Simulation summary

1. aqueous oxidation of the Si-Si bond of Si(AsH2)(SiH3)(OH)-SiH3 (a cluster model of silicon with arsenic) by H2O2, reactants plus 3 explicit H2O, etchant conc. 1 M, multistep oxidative route: ωB97M-V/C-PCM//B3LYP-D4 (remark: this method missed its lab check) Gibbs energy of the first intermediate relative to the separated reactants (adduct, 25 °C) 81.5 kJ/mol, Gibbs energy of the second intermediate relative to the separated reactants (adduct, 25 °C) 71.7 kJ/mol, Gibbs energy of the third transition state relative to the separated reactants (Si-O forms, Si-Si breaks, O-O breaks and 3 H transfers, 25 °C) 90.9 kJ/mol
2. the aqueous oxidation of the Ge-Si bond of Ge(OH)2F-SiH3 (a cluster model of SiGe) by peracetic acid, 3 further explicit waters, etchant at 1 mol/L, multistep oxidation: ωB97M-V/C-PCM//B3LYP-D4 (remark: this method missed its lab check) Gibbs energy of the first intermediate relative to the separated reactants (adduct, 25 °C) 44.4 kJ/mol, Gibbs energy of the second transition state relative to the separated reactants (Si-O forms and Ge-O breaks, 25 °C) 67.7 kJ/mol, Gibbs energy of the second intermediate relative to the separated reactants (with the bond whole, 25 °C) 61.8 kJ/mol, Gibbs energy of the third transition state relative to the separated reactants (Ge-O forms, Ge-Si breaks, O-O breaks and H transfer, 25 °C) 65.3 kJ/mol
3. breaking of the In-As bond in a cluster model of InAs, InCl2(H2O)-AsH2, on reaction with H3PO4 in the aqueous phase, 1 M etchant, 3 more waters treated explicitly, bond from the metal to the incoming group forms first: ωB97M-V/C-PCM//B3LYP-D4 (remark: this method missed its lab check; includes the metal's uptake of water; the metal may hold too few waters) Gibbs energy of the first intermediate relative to the separated reactants (with the bond whole and a new group other than water on the metal, 25 °C) -13.6 kJ/mol, Gibbs energy of the second transition state relative to the separated reactants (2 H transfers, 25 °C) 51.6 kJ/mol
4. Si–C bond breaking by F⁻ in aqueous solution for SiF3–CH2F, a cluster model of an unexposed or plasma-treated low-k dielectric film, 3 additional explicit water molecules, 1 M etchant, associative mechanism: ωB97M-V/C-PCM//B3LYP-D4 (remark: this method missed its lab check) Gibbs energy of the first intermediate relative to the separated reactants (adduct, 25 °C) -37.6 kJ/mol, Gibbs energy of the second transition state relative to the separated reactants (Si-O forms, 25 °C) -23.9 kJ/mol, Gibbs energy of the second intermediate relative to the separated reactants (adduct, 25 °C) -31.5 kJ/mol, Gibbs energy of the third transition state relative to the separated reactants (Si-C breaks and H transfer, 25 °C) 77.1 kJ/mol, Gibbs energy of the product complex relative to the separated reactants (25 °C) -148.6 kJ/mol